- chalcopyrite CdSiAs2 in I-42d: r2SCAN with HSE06 band edges p type limit above valence band -0.35 eV, n type limit below conduction band 0.03 eV
- MgSeO3 in Pnma, Cu on Mg's site: r2SCAN with HSE06 band edges transition level above valence band (+1/0) 0.57 eV, transition level below conduction band (+1/0) 5.04 eV, transition level above valence band (0/-1) 2.76 eV, transition level below conduction band (0/-1) 2.85 eV
- Sr2Sn in Pnma, orthorhombic, Ba-for-Sr substitution, 4c position, (x, y, z) = (0.02, 0.25, 0.18), growth chemical potentials minimizing the defect's E_form: r2SCAN with HSE06 band edges formation energy with Fermi level in mid gap 0.10 eV
- Y5SbTe5(101) slab in C2/m, monoclinic, Y5SbTe5-terminated, with Y5SbTe5 beneath: r2SCAN+rVV10 outer atoms move out from slab middle (Sb) 0.19 Å
- Ti2Co3Ga in P-3m1, (0001) surface, ending in half a plane of Co over Ga: DFT (r2SCAN) work function 4.18 eV
- BeP2 in C2/c, monoclinic: r2SCAN with HSE06 band edges (remark: only lower bounds) p type limit above valence band -0.66 eV, n type limit below conduction band -0.92 eV
- SiC in F-43m, H migration by the interstitial mechanism, 3C, charge -1: DFT (r2SCAN) (remark: The final single points moved r2SCAN's barrier by -0.21 eV, so it depends on the k-points, or on which electronic state a run finds; At the lowest form or the saddle a carrier is only weakly bound, and spreads over much of the supercell) migration barrier (in all three dimensions) 1.56 eV
- LaAgW2O8(11-1) slab in C2/m, monoclinic, O-terminated, with O beneath: DFT (r2SCAN) surface energy 0.64 J/m²
- monoclinic HfO2 in P21/c, La on Hf's site next to Ta on Hf's site: DFT (r2SCAN) lowest energy found relative to the nearest pair (charge 0, 4.54 Å apart) 0.21 eV
- BaCu2SnS4 in P3121, N on S's site, site 6c at 0.11 0.77 0.5: r2SCAN with HSE06 band edges transition level above valence band (0/-1) 0.79 eV, transition level below conduction band (0/-1) 0.82 eV
- YWN3 in C2/c, monoclinic, W vacancy, growth conditions most conducive to defect formation: r2SCAN with HSE06 band edges (remark: further charges may be stable) formation energy with Fermi level at valence band top (charge -2) 11.12 eV, formation energy with Fermi level at valence band top (charge -3) 14.46 eV, formation energy with Fermi level at valence band top (charge -4) 18.31 eV, formation energy with Fermi level at valence band top (charge -5) 21.91 eV, formation energy with Fermi level at valence band top (charge -6) 24.73 eV
- ordered SrSe0.75S0.25 in R-3m, rhombohedral, interstitial Sr: r2SCAN+rVV10 with HSE06 band edges (remark: further charges may be stable) unpaired electrons (charge +2) 0.00, unpaired electrons (charge +1) 1
- AlAs, complex of a H interstitial defect and a C-for-As substitution: DFT (r2SCAN) metastable transition level above valence band (0/-1) 1.79 eV, metastable transition level above valence band (-1/-2) 1.02 eV
- RbBSe3 in P21/c, monoclinic, O-for-Se substitution, atomic position 4e: 0.04, 0.69, 0.86: r2SCAN+rVV10 with HSE06 band edges (remark: further charges may be stable) transition level above valence band (+1/0) 0.12 eV, transition level below conduction band (+1/0) 2.38 eV
- VW2Mo5 in I4/mmm, (100) surface, ending in half a plane of Mo over VW2Mo: DFT (r2SCAN) surface energy 3.71 J/m²
- α-quartz GeO2 in P3121, trigonal, complex of a H interstitial defect and a Ge vacancy: DFT (r2SCAN) (remark: v_Ge–H_i(+1) can rearrange into a lower defect; v_Ge–H_i can rearrange into a lower defect) transition level above valence band (+1/0) 1.38 eV